* HfGeZrTiO8 (Pm, monoclinic): optB88-vdW electron band mass 0.93 m0
* In5NP3As (Imm2, orthorhombic): r2SCAN (remark: doubtful: the gap is so narrow that the bands may be inverted) electron band mass 0.03 m0
* In2SeS (P3m1), sheet, 2 layers: LDA electron band mass 0.17 m0
* Li2TaNbO6 (R3): r2SCAN (remark: doubtful: the result may have an error that comes from the set-up or the analysis) electron band mass 1.46 m0
* ordered Hf0.5Zr0.5SnO4 (Pmm2, orthorhombic): AM05 electron band mass 0.91 m0
* ordered In0.6Ga0.4P0.4As0.6 (R3m, rhombohedral): r2SCAN electron band mass 0.04 m0
* As2Se3 (C2/m, monoclinic): LDA electron band mass 0.19 m0 [experimental value: As2Se3 (phase not stated): electron mass = 0.36 m_e]
* ordered Ba0.5Sr0.5Zr0.5Ti0.5O3 (Pm, monoclinic): PBE electron band mass 0.69 m0
* ordered In0.5Al0.125Ga0.375S0.5Se0.5 (Pm, monoclinic): PBE+D3(BJ) electron band mass 0.14 m0
* HgZnS2 (R3m): r2SCAN electron band mass 0.10 m0
* Na3LiS4 (P-6m2): PBEsol electron band mass 0.41 m0
* Lu2TaNbO8 (Immm): PBE (remark: doubtful) electron band mass 1.04 m0
* LiMg4B3N6 (Im-3m, cubic): LDA electron band mass 0.30 m0
* CsKSnCl6 (F-43m, cubic): PBEsol electron band mass 0.49 m0
* ordered GaTe0.5Se0.5 (P6_3mc, hexagonal), two-dimensional (2D) nanosheet, 3L: r2SCAN+D3(BJ) (remark: doubtful) electron band mass 0.16 m0
* Bi2Te2S (R-3m, rhombohedral), two-dimensional (2D) nanosheet, 2L: LDA electron band mass 0.07 m0
* NaBiSeS (I4_1md, tetragonal): WC (remark: doubtful: the k-points may have missed a band edge, or a crossing of bands) electron band mass 0.13 m0
* ZrAsBr (P3m1, trigonal): PW91 electron band mass 0.82 m0
* ordered InAl0.25Ga0.75O3 (R3, rhombohedral): PBE electron band mass 0.19 m0
* ordered BeCd2Zn0.5Hg0.5Se4 (Cm, monoclinic): PBE electron band mass 0.09 m0
* CaCdF4 (Pmmn, orthorhombic): PBEsol+D3 electron band mass 0.54 m0
* Ba4Zr2SnPbO12 (I4/mmm): vdW-DF-C09 electron band mass 0.23 m0
* BaSnF4 (P4/nmm, tetragonal): SCAN electron band mass 0.63 m0
* ordered Cs1.5K0.5Ag2TiTe4 (Amm2, orthorhombic): r2SCAN electron band mass 1.03 m0
* ZnSnBr6 (R3, rhombohedral): PBE+D3 electron band mass 0.55 m0
* ordered Ge0.5Si0.5O2 (P2_1, monoclinic): LDA electron band mass 0.58 m0
* NaLi7F8 (Fm-3m): mBJ electron band mass 0.84 m0
* YScAl3N5 (Imm2, orthorhombic): PBE electron band mass 0.39 m0
* ordered In0.2Ga0.8P (R3m, rhombohedral): PBEsol electron band mass 0.13 m0
* MoSSe (Imm2, orthorhombic): PBE+D3(BJ) (remark: doubtful) electron band mass 0.54 m0
* TiNiSi (F-43m): PBE electron band mass 0.87 m0
* SiSbAsO7 (P6_3, hexagonal): PBEsol electron band mass 0.48 m0